Computed values

Task: estimate the PET-OMAD-S (machine-learned potential) result for ordered Si0.5Ge2.5N4 in I-4, No. 82 (+2% equibiaxial strain in (001), other strain components zero).
Answer: strain energy 11.61 meV/atom and average of the two in-plane principal stresses (tension taken as positive) 8.164 GPa

Task: estimate the LDA result for LaScO3 in P3m1.
Answer: hole effective mass (harmonic mean over directions) 1.896 m₀

Task: estimate the r²SCAN result for HfO6Sr2Ti in Fm-3m, No. 225 (remark: doubtful).
Answer: average nearest-neighbor distance ⟨d_NN⟩ 2.140 Å

Task: estimate the PBE result for Ga2PSb in P-4m2 (remark: doubtful).
Answer: isotropic shear modulus μ (Hill approximation) 31.88 GPa, VRH-averaged elastic modulus E 80.17 GPa, C11 97.02 GPa, C12 31.77 GPa, C13 37.02 GPa and C33 89.94 GPa

Task: estimate the PBE result for NiPdSi4 in R-3m, No. 166.
Answer: atomic volume 14.9 Å³ per atom

Q: What does MACE-MPA-0 (machine-learned potential) give for ordered GeS0.4Se0.6 in C2/m, No. 12?
A: The B_0 is 64 GPa.

Task: estimate the PET-OMAD-S+D3(BJ) (machine-learned potential) result for tantalum diarsenide in C2/m, No. 12 (+1.6% equibiaxial strain in (010), other strain components zero).
Answer: strain energy 10.21 meV/atom and average of the two in-plane principal stresses (tension taken as positive) 5.716 GPa

Task: estimate the PET-OMat-S (machine-learned potential) result for YAlBN3 in P3m1.
Answer: atomic volume 11.5 Å³ per atom